Calculated properties

1. Co2AgAl4 [R3m], (11-20) surface, 4.2 Å film: PBEsol+DMFT largest lasting moment of a d shell in the paramagnet 1.231 μB, largest instantaneous moment of a d shell 1.686 μB, mass enhancement of the quasiparticles 2.890
2. FeCo(110) surface [Pm-3m, No. 221], 5.9 Å film: PBEsol+DMFT largest lasting moment of a d shell in the paramagnet 2.594 μB, largest instantaneous moment of a d shell 2.793 μB
3. ruthenium monohydride [Fm-3m, No. 225], Fe at the Ru position (Fe_Ru), 1 in 16: PBEsol+DMFT largest lasting moment of a d shell in the paramagnet 1.478 μB, largest instantaneous moment of a d shell 2.247 μB
4. CoFe2Mn2(010) surface [Fmmm, No. 69], 3.9 Å film: PBEsol+DMFT largest lasting moment of a d shell in the paramagnet 2.042 μB, largest instantaneous moment of a d shell 2.496 μB
5. cubic monocalcium silicate perovskite, vanadium at the Si position, 1 in 8: PBEsol+DMFT largest lasting moment of a d shell in the paramagnet 0.997 μB, largest instantaneous moment of a d shell 1.555 μB
6. Fe3Ge [Pm-3m], Ni substituting for Ge, 1 in 8: PBEsol+DMFT largest lasting moment of a d shell in the paramagnet 1.714 μB, largest instantaneous moment of a d shell 2.295 μB
7. TiWNb2O8 [Cmmm, No. 65]: PBEsol+DMFT largest lasting moment of a d shell in the paramagnet 0.145 μB, largest instantaneous moment of a d shell 1.418 μB, mass enhancement of the quasiparticles 1.081
8. AlGaFe [I4mm, No. 107]: PBEsol+DMFT largest lasting moment of a d shell in the paramagnet 0.196 μB, largest instantaneous moment of a d shell 1.628 μB